{"formula": "V12CoSn3", "sg": "Pmmm", "xc": "r²SCAN", "mean atomic volume [A^3/atom]": 14.7}
{"formula": "K4LaNp3O12", "sg": "Im-3m, no. 229", "xc": "r2SCAN shifted to the HSE06 gap", "long-wavelength index of refraction": 2.00, "ion-clamped dielectric constant": 4.00, "RI at 589 nm": 2.08, "Abbe's number": 13, "direct absorption edge (α = 1 μm⁻¹) [eV]": 2.84, "calculated onset–gap separation (E_onset − E_gap) [eV]": 0.12}
{"formula": "K2Cd3Ge2S8", "sg": "C2, no. 5", "xc": "r2SCAN+rVV10", "Ge 4p electron count per atom (filled states)": 2.2, "S 3p electron count per atom (filled states)": 4.9, "sulfur 3p band centre (filled states only, valence band top at zero) [eV]": -1.91}
{"formula": "La2YPt2AgIn3", "sg": "Amm2, no. 38", "xc": "r²SCAN", "interband ε_2 at 3 eV": 13, "interband ε_2 at 5 eV": 6.5}